DFT-HSE06 gives V_Si near the interface of SiO2 on strain-relaxed Si0.25Ge0.75(001) (d_int = 8.0 Å in Si0.25Ge0.75 (interface #1), 1NN shell: 3 Ge, 1 Si) (remark: one site in one model; includes a wider rearrangement of the stack; not converged with the cell's size; this method missed its lab check) a defect transition level above the valence band of Si0.25Ge0.75 for charge -1 → -2, without lattice relaxation after the transition of 0.55 eV, a structural relaxation energy after vertical charging, q = -1 to q = -2 of 0.19 eV, a defect transition level above the valence band of Si0.25Ge0.75 for charge -2 → -1, without lattice relaxation after the transition of 0.23 eV, a structural relaxation energy after vertical charging, q = -2 to q = -1 of 0.13 eV and an offset ΔQ of the potential energy minima in the configuration coordinate diagram, -1/-2 of 2.9 amu^½ Å.